Computed values

Crystal; Space group; Case; Method; Remark; Result; experimental value
trigonal CCr2Mo4N5; No. 156; -; PBE; -; density of states within about 0.4 eV of the Fermi energy 0.543 states/eV per atom; -
monoclinic GeNi2SiTi2; No. 11; (010) biaxial strain, ε = -0.5%; LDA; doubtful: the average over energy may be far from the value at the Fermi level itself, and can even change the other way; density of states within about 0.4 eV of the Fermi energy 0.505 states/eV per atom; -
rhombohedral Co7Mo3Ti3; No. 160; -; r²SCAN; -; density of states within about 0.4 eV of the Fermi energy 1.280 states/eV per atom; -
orthorhombic B3CoNi2; No. 38; +3% biaxial strain parallel to (001), zero out-of-plane strain; r²SCAN; -; density of states within about 0.4 eV of the Fermi energy 0.403 states/eV per atom; -
monoclinic Mo2NbSi8Ti; No. 6; -; r²SCAN+rVV10; -; density of states within about 0.4 eV of the Fermi energy 0.465 states/eV per atom; -
monoclinic O8RuTiW2; No. 8; -; LDA; -; density of states within about 0.4 eV of the Fermi energy 0.314 states/eV per atom; -
monoclinic HfNb3O8; No. 8; -; PBEsol; doubtful; density of states within about 0.4 eV of the Fermi energy 0.391 states/eV per atom; -
orthorhombic CrVO4 (chromium vanadate); No. 31; same cell size and shape as CrNbO4; PBEsol; -; "density of states within about 0.4 eV of the Fermi energy 0.482 states/eV per atom; largest local spin magnetic moment μ_spin 1.900 Bohr magnetons"; unstrained CrVO4 (Cmcm): ordered moment 2.1 μB (for Cr, 4.2 K)
hexagonal CrFeNi2P2; No. 189; +3% biaxial strain parallel to (0001), zero out-of-plane strain; PBE; -; "density of states within about 0.4 eV of the Fermi energy 0.754 states/eV per atom; spin polarization ratio near the Fermi energy -22.77 %; largest local spin magnetic moment μ_spin 2.558 Bohr magnetons; average in-plane stress (σxx + σyy)/2 (tensile > 0) 8.732 GPa"; -
orthorhombic N6Ta3VW2; No. 25; (001) biaxial strain, ε = +1.5%; r²SCAN; -; "density of states within about 0.4 eV of the Fermi energy 0.346 states/eV per atom; energy relative to the unstrained structure 11.14 meV per atom; average in-plane stress (σxx + σyy)/2 (tensile > 0) 11.59 GPa"; -
orthorhombic Mo2NbS8W; No. 25; at 6 GPa; TPSS; doubtful; density of states within about 0.4 eV of the Fermi energy 0.230 states/eV per atom; -
monoclinic HfO4V; No. 4; -; LDA; doubtful; "density of states within about 0.4 eV of the Fermi energy 0.420 states/eV per atom; spin polarization ratio near the Fermi energy 90.09 %; largest local spin magnetic moment μ_spin 0.923 Bohr magnetons"; -
trigonal In4PbTe7; No. 164; -; PBE+D3(BJ); -; density of states within about 0.4 eV of the Fermi energy 0.332 states/eV per atom; -
PdTe; P42/m; -; AM05; -; density of states within about 0.4 eV of the Fermi energy 0.304 states/eV per atom; -
MgCo6Ge6; P6/mmm; +1.5% biaxial strain in the (0001) plane; PBEsol; -; "density of states within about 0.4 eV of the Fermi energy 0.564 states/eV per atom; energy relative to the unstrained structure 6.035 meV per atom; average in-plane stress (σxx + σyy)/2 (tensile > 0) 5.120 GPa"; -
Hf3ZrTi2N6; Pm; +1.5% biaxial strain in the (001) plane, other dimensions held; PBE; -; "density of states within about 0.4 eV of the Fermi energy 0.384 states/eV per atom; energy relative to the unstrained structure 8.662 meV per atom; average in-plane stress (σxx + σyy)/2 (tensile > 0) 8.224 GPa"; -
Nb2Mo2SSe7; P3m1; +1% biaxial strain in the (0001) plane, other dimensions held; PBE+D3(BJ); doubtful; density of states within about 0.4 eV of the Fermi energy 0.383 states/eV per atom; -
trigonal C8Mo3Si5; No. 156; (0001) biaxial strain, ε = -0.75%; rSCAN; -; density of states within about 0.4 eV of the Fermi energy 0.376 states/eV per atom; -
trigonal S2Se2SnW; No. 156; -; r²SCAN+D3(BJ); -; density of states within about 0.4 eV of the Fermi energy 0.203 states/eV per atom; -
AlB5P6; Amm2; at 0.5 GPa; r²SCAN+rVV10; -; density of states within about 0.4 eV of the Fermi energy 0.040 states/eV per atom; -
trigonal Al6N5Sb; No. 156; -; LDA; doubtful; density of states within about 0.4 eV of the Fermi energy 0.105 states/eV per atom; -
tetragonal MoO9W2; No. 123; at 10 GPa; PBEsol; -; density of states within about 0.4 eV of the Fermi energy 0.095 states/eV per atom; -
CuO (cupric oxide); -; 2D form, same cell size and shape as SnO; PBE; -; density of states within about 0.4 eV of the Fermi energy 0.445 states/eV per atom; -
Mo3ReS8; P-6m2; +3% biaxial strain in the (0001) plane, other dimensions held; PBE+D3(BJ); doubtful; "density of states within about 0.4 eV of the Fermi energy 0.256 states/eV per atom; spin polarization ratio near the Fermi energy 18.37 %; largest local spin magnetic moment μ_spin 0.342 Bohr magnetons"; -
MoTiCN; Pm; on the lattice of CrTiCN; PBEsol; -; density of states within about 0.4 eV of the Fermi energy 0.321 states/eV per atom; -
skutterudite LaOs4Sb12; -; -; LDA; doubtful; density of states within about 0.4 eV of the Fermi energy 0.321 states/eV per atom; -
B2 MnAu; Pm-3m; -3% biaxial strain in the (111) plane; AM05; -; density of states within about 0.4 eV of the Fermi energy 0.588 states/eV per atom; -
tetragonal Fe2PdRu; No. 123; at 6 GPa; PBE; doubtful; "density of states within about 0.4 eV of the Fermi energy 1.254 states/eV per atom; largest local spin magnetic moment μ_spin 2.745 Bohr magnetons"; -
trigonal MoReS8W2; No. 156; [1-100]–[0001] shear strain: +3%; rVV10; -; "density of states within about 0.4 eV of the Fermi energy 0.315 states/eV per atom; energy relative to the unstrained structure 0.778 meV per atom; shear stress 0.428 GPa"; -
monoclinic CoPd2RuSi8; No. 10; -; LDA; -; density of states within about 0.4 eV of the Fermi energy 0.265 states/eV per atom; -
orthorhombic ZrAs2 (zirconium diarsenide); No. 62; +4.5% biaxial strain parallel to (100), zero out-of-plane strain; PBE; -; "density of states within about 0.4 eV of the Fermi energy 0.228 states/eV per atom; energy relative to the unstrained structure 56.02 meV per atom; average in-plane stress (σxx + σyy)/2 (tensile > 0) 9.173 GPa"; -
AgCuAu2Sn2; Cmcm; -; r²SCAN; -; density of states within about 0.4 eV of the Fermi energy 0.302 states/eV per atom; -